We ran r2SCAN+rVV10 on a free-standing (001) film of 3 cation layers cut from tetragonal (P42/nmc) Hf0.5Zr0.5O2 (indexed on a 3.6 × 3.6 × 5.2 Å cell, Hf and Zr in alternate planes, bare) (remark: not checked against measurements; the k-mesh can miss a band edge) and found that its ionisation energy (mean of both faces) is 7.62 eV, its electron affinity (mean of both faces) is 3.48 eV and its calculated band gap (counting any surface states) is 4.14 eV.
We ran r2SCAN+rVV10 on an unsupported (001) nanosheet comprising 3 cationic layers of orthorhombic Pca21-HfO2 (polarization along c, 1 F⁻ adsorbed on the positive surface and 1 O replaced by F on the negative surface per 26 Å² cell) (remark: the same calculation in HSE06 missed its lab check; the k-mesh can miss a band edge) and found that its ionisation energy (from the bulk band edge, polarization's positive face) is 6.91 eV and its ionisation energy (from the bulk band edge, polarization's negative face) is 8.28 eV.
We ran r2SCAN+rVV10 on an unsupported w-ZnO(0001) film (P6_3mc, 5 cation layers) (bare, faces named by its polarization as cut) (remark: not checked against measurements; the film left that phase as it relaxed, and what it became depends on the search; the k-mesh can miss a band edge) and found that its ionisation energy (polarization's positive face) is 5.29 eV, its ionisation energy (polarization's negative face) is 5.31 eV, its electron affinity (polarization's positive face) is 3.71 eV, its electron affinity (polarization's negative face) is 3.73 eV and its calculated band gap (counting any surface states) is 1.58 eV.
When a substrate-free ZrO2 film 6 cation layers thick, cut parallel to the (100) plane of the monoclinic P21/c crystal (2x1 slab supercell without adsorbates) is calculated with r2SCAN+rVV10 (remark: the same calculation in HSE06 missed its lab check; the k-mesh can miss a band edge), the ionisation energy (from the bulk band edge, mean of both faces) is 7.78 eV.
We ran r2SCAN+rVV10 on a freestanding (100) film of cubic-phase CeO2 (fluorite, space group Fm-3m) with a thickness of 8 cation layers (pristine surface) (remark: the same calculation in HSE06 missed its lab check; the k-mesh can miss a band edge) and found that its ionisation energy (from the bulk band edge, mean of both faces) is 7.56 eV.
When an unsupported (110) nanosheet of 12 cation layers taken from cubic rock-salt MgO (Fm-3m) (pristine surface) is calculated with r2SCAN+rVV10 (remark: not checked against measurements; the k-mesh can miss a band edge), the ionisation energy (mean of both faces) is 4.86 eV, the electron affinity (mean of both faces) is 2.19 eV and the calculated band gap (counting any surface states) is 2.67 eV.
When a theta-Al2O3 (100) slab model (space group C2/m, 6 cation layers, no substrate) (clean surfaces, biaxial strain ε = +2%, indices of the 11.8 × 2.9 × 5.6 Å bulk cell) is calculated with one-shot HSE06 on r2SCAN+rVV10 orbitals and geometries (remark: not checked against measurements; the k-mesh can miss a band edge), the ionisation energy (mean of both faces) is 7.87 eV, the electron affinity (mean of both faces) is 1.96 eV and the calculated band gap (counting any surface states) is 5.91 eV.
When a free-standing (101) slab of tetragonal (P42/nmc) Hf0.5Zr0.5O2 with 6 cation layers (indexed on a 3.6 × 3.6 × 5.2 Å cell, Hf and Zr in alternate planes, bare, doped with 2 La for Hf and 1 O vacancy per 45 Å² cell, dopants in the middle layers) is calculated with one-shot HSE06 on r2SCAN+rVV10 orbitals and geometries (remark: not checked against measurements; includes the doped film's leaving its phase; the k-mesh can miss a band edge), the ionisation energy (face with the higher vacuum level) is 7.71 eV, the ionisation energy (face with the lower vacuum level) is 7.21 eV, the electron affinity (face with the higher vacuum level) is 2.44 eV, the electron affinity (face with the lower vacuum level) is 1.94 eV and the calculated band gap (counting any surface states) is 5.27 eV.